Calculated properties

We ran PBEsol ΔSCF on r²SCAN+rVV10 geometries on a surface Mo atom (bonded to H and 10 Mo; level with the adsorbate-free surface's top heavy atom; one of 2 alike) beside the adsorbed product of the step EtSH → SEt* + H* (EtSH dissociates at a bond to H) on pristine Mo(110) (coverage 0.89 per nm²) (remark: its lab check passed, but had no case like this; the product may have lower forms) and found that its Mo 3d5/2 core-level binding energy relative to EF (calibrated against one experimental peak) is 227.72 eV and its binding energy offset of the molybdenum 3d5/2 photoemission peak from the substrate's own peak is -0.17 eV.